crystal, space group, system, theory, cell volume per atom [Å³ per atom]
B2PSb, "R3m, rhombohedral", 8 GPa, r²SCAN, 14
Sn2GeSiO8, "Imm2, orthorhombic", -, r²SCAN, 10
GaBNP, P-6m2, -, PET-OMat-S+D3(BJ) (machine-learned potential), 16
Ni3Fe4, "Immm, orthorhombic", -1.2% (001) biaxial strain, GGA-PBEsol, 11